Crystal & Case & Theory & Bond length from Hf to the ligand's carbonyl O [Å] & Length of the shortest Hf–OH bond [Å] & Maximum Hf–O bond length to a hydroxide ligand [Å] & Hf–OH2 bond length [Å] \\
\hline
[Hf(CH₄N₂O)(OH)₄(H₂O)](aq) & octahedral, singlet, ligand bound by 1 carbonyl O; ligand, in any protonation state: urea & B3LYP-D4/C-PCM with no outer waters & 2.269 & 2.030 & 2.046 & 2.353 \\